r2SCAN-D4//ωB97X-D3(BJ) gives the gas-phase dissociative ionization e⁻ + Ga(NEt2)3 → Ga(NEt2)2⁺ + NEt2 + 2 e⁻ (remark: not checked against measurements) a thermochemical threshold energy at 0 K of 8.49 eV.

HSE06 ΔSCF on r2SCAN geometries predicts that F on O's site next to Ga on Hf's site in HfZrO4 (Pc) (polar orthorhombic phase, Hf and Zr in alternate (001) planes, charge 0, on the O site with 2 Hf at 2.04 to 2.13 Å and 1 Zr at 2.17 Å, atom: F with 1 Hf at 2.07 Å, 1 Zr at 2.21 Å, 1 Ga at 2.42 Å and 3 O at 2.47 to 2.66 Å, part of the defect) (remark: such values missed their lab check, which had only other elements) has a core-level F 1s binding-energy shift (relative to F on O's site at charge +1) of -0.62 eV.